First-principles data

MACE-MPA-0 (machine-learned potential) run on orthorhombic Ge4SSe2Te (Pmm2) finished: volume = 24 Å³ per atom
LDA run on tetragonal Sc2O2Se (I-4m2) (remark: without LO-TO splitting) finished: highest zone-center phonon frequency = 603 cm⁻¹